Calculated properties

Task: estimate the LAK on r2SCAN geometries result for a Ga atom (bonded to 4 O at 1.81 to 1.87 Å) (the lower in coupling of 2 such) in amorphous Ga-Zn oxide (Ga:Zn = 2:1) (defect-free, quenched sample 7) (remark: such values missed their lab check; a learned potential made the glass; the sign means little, as η is near 1).
Answer: ⁷¹Ga quadrupole coupling constant (C_Q) 8.3 MHz